First-principles data

DFT (PBEsol) gives CaMn2Sb2 (P-3m1, no. 164) (biaxial ε_∥ = +3%, (0001) plane) (remark: not the ground state) a (0001) out-of-plane strain of -3.097 %. DFT (r2SCAN) predicts that Ba3FeTa2O9 (P-3m1, no. 164) (biaxial ε_∥ = -3%, (0001) plane) has a (0001) out-of-plane strain of 1.998 %. hybrid DFT (HSE06) gives Ga3Al5P7As (R3m) (-1.5% biaxial strain in the (0001) plane) a (0001) out-of-plane strain of 0.740 %. DFT (PBEsol) gives Ti3VCrN5 (R3m) (-1% biaxial strain in the (0001) plane) a (0001) out-of-plane strain of 0.827 %. DFT (PBEsol) predicts that Fe2Si (P-3m1, no. 164) (biaxial ε_∥ = +1%, (0001) plane) has a (0001) out-of-plane strain of -0.592 %. DFT (r2SCAN) gives Mg3IrO6 (R-3, no. 148) (biaxial ε_∥ = -2%, (0001) plane) a (0001) out-of-plane strain of 2.100 %. DFT (r2SCAN) predicts that SnPdTe3Se (P3m1, no. 156) (biaxial ε_∥ = +1.5%, (0001) plane) has a (0001) out-of-plane strain of -2.391 %. r2SCAN+D3(BJ) predicts that ZrSnPt3Se10 (P3m1, no. 156) (biaxial ε_∥ = +0.8%, (0001) plane) has a (0001) out-of-plane strain of -1.055 %. hybrid DFT (HSE06) predicts that langasite-type La3Ga5SnO14 (biaxial ε_∥ = -1%, (0001) plane) has a (0001) out-of-plane strain of 0.751 %.